1. 4H-carborundum, defect pair of a substitutional Cl impurity at the C site and a substitutional vanadium impurity at the Si site, on the quasi-cubic site of C and the quasi-cubic site of Si, net spin 3 μB at charge +1 and 2 μB at charge 0: HSE06 (remark: the spin is unsure; depends on the cell's size; such barriers missed their lab check, and real ones can be far lower) electron capture barrier Eb (classical, CCD, initial charge state q = +1) 0.07 eV, Marcus barrier for electron capture in charge state +1 0.01 eV